According to r2SCAN+U, with a core hole, Fe2Sb2O(CO2)2F14 [No. 1] (element: O) has a site-to-site spread (max − min) in O 1s binding energy from r2SCAN+U of 2.78 eV.